compound & system & theory & remark & result \\
\hline
nitrogen substituting for oxygen in amorphous gallium zinc oxide with Ga:Zn = 1:1 & O site originally coordinated by Ga (1.89 Å) and three Zn (1.94, 1.97 and 2.05 Å) & HSE06 (relaxed in HSE06) & a learned potential made the glass; not checked against measurements, and a related check on crystals missed; one site in one model & (0/+1) thermodynamic transition level below the conduction band edge 1.42 eV; (-1/0) thermodynamic transition level below the conduction band edge 1.66 eV; (-1/+1) thermodynamic transition level above the valence band edge 1.41 eV; (0/+1) thermodynamic transition level above the valence band edge 1.53 eV; (-1/0) thermodynamic transition level above the valence band edge 1.29 eV \\
GaAs & F$_\text{As}$, 1×10²⁰ cm⁻³ neutral defects, fluorine relaxed off-site into a vacancy–interstitial-like configuration & r²SCAN + T-matrix and Boltzmann transport & this method missed its lab check & average rate of phonon scattering by defects at 0.5 THz 0.12 ns⁻¹; average rate of phonon scattering by defects at 1 THz 2.3 ns⁻¹; average rate of phonon scattering by defects at 1.5 THz 24 ns⁻¹; average rate of phonon scattering by defects at 2 THz 61 ns⁻¹; average rate of phonon scattering by defects at 3 THz 82 ns⁻¹; average rate of phonon scattering by defects at 4 THz 130 ns⁻¹ \\